Within PBE0-D3(BJ), the gas-phase reaction Pd(dmp)2 → Pd(dmp) + dmp (dmp: 3-dimethylaminopropyl) is found to have a Pd-C distance to the leaving ligand in the reactant of 2.020 Å, a Pd-N distance to the leaving ligand in the reactant of 2.272 Å, a total Wiberg-Mayer bond order to the leaving ligand of 0.88, a Bader charge on the leaving ligand in the reactant of -0.16 e and an electronic dissociation energy to unrelaxed fragments of 387 kJ/mol.

the gas-phase reaction Pd(CO)2 → Pd(CO) + CO was studied in PBE0-D3(BJ), where its Pd-C distance to the leaving ligand in the reactant equals 1.925 Å, its total Wiberg-Mayer bond order to the leaving ligand equals 0.76, its relaxed force constant of the bond that breaks equals 209 N/m, its Bader charge on the leaving ligand in the reactant equals -0.07 e and its electronic dissociation energy to unrelaxed fragments equals 156 kJ/mol.

Within PBE0-D3(BJ), the gas-phase reaction Pd(allyl)(hfac) → Pd(hfac) + allyl (hfac: hexafluoroacetylacetonato) is found to have a Pd-C distance to the leaving ligand in the reactant of 2.091 Å, a total Wiberg-Mayer bond order to the leaving ligand of 1.38, a Bader charge on the leaving ligand in the reactant of 0.08 e and an electronic dissociation energy to unrelaxed fragments of 344 kJ/mol.

the gas-phase reaction Pd(CO)4 → Pd(CO)3 + CO was studied in PBE0-D3(BJ), where its Pd-C distance to the leaving ligand in the reactant equals 2.001 Å, its total Wiberg-Mayer bond order to the leaving ligand equals 0.56, its relaxed force constant of the bond that breaks equals 129 N/m, its Bader charge on the leaving ligand in the reactant equals -0.08 e and its electronic dissociation energy to unrelaxed fragments equals 105 kJ/mol.